Computed values

cubic GaAl3P4 (P-43m), copper-on-aluminum substitution (Cu_Al), atomically ordered alloy by r2SCAN -> d_NN(Cu–P) at q = +1 2.32 Å, off-center displacement of Cu (charge state +1) 0.01 Å, d_NN(Cu–P) at q = -1 2.31 Å, off-center displacement of Cu (charge state -1) 0.01 Å, d_NN(Cu–P) at q = -2 2.29 Å, off-center displacement of Cu (charge state -2) 0.01 Å